formula  case  method  remark  result
α-cristobalite SiO2(101) with 4.9 single silanols per nm²  etch step (*O)2SiF2 + HCl(g) + H2O(g) → (*O)SiClF2 + *OH + H2O(g) (HCl breaking the Si-O back bond, with H2O as the proton's relay; once the site has reacted with 1 HF), 1.63 nm² cell  rev-vdW-DF2//r²SCAN+rVV10  r2SCAN+rVV10 missed its lab check on barriers; a higher saddle may lie on the way; the saddle covers only a later part of the step; the saddle covers only part of the step  E(TS) − E(adsorbed state) 1.02 eV
(0001) face of β-Si<sub>3</sub>N<sub>4</sub> bearing 6.0 NH<sub>2</sub> and 6.0 NH per 100 Å²  reaction N-AlMe(OiPr)* + N2H4 → N-Al(OiPr)(NHNH2)* + CH4 (co-reactant's ligand exchange; following N-H* + AlMe2(OiPr) → N-AlMe(OiPr)* + CH4; the grafted Al is bonded to one N and two NH2 of the surface), lateral cell size 1.50 nm²  r²SCAN+rVV10  this method missed its lab check on barriers; a lower path may exist  E<sub>act</sub> (adsorbed reactants → TS) 1.28 eV; ΔE<sub>TS</sub> (vs. separated reactants) 0.72 eV; backward barrier from an intermediate 2.04 eV
Ge(100)-(2×1), with one Br on each dimer atom  etch step (*Ge)2(*GeBr)GeBr + Cl(g) → (*Ge)2GeBrCl + *GeBr• (Cl• breaking the Ge-Ge dimer bond), 1.28 nm² cell  HSE06-D3(BJ)//r²SCAN+rVV10  this method missed its lab check on barriers; a barrierless path may exist; its electronic state is in doubt; semilocal DFT tends to lower or remove radicals' barriers  energy barrier from the start of the reaction path -0.07 eV; overall activation barrier (maximum energy increase from any state to a subsequent one) 0.00 eV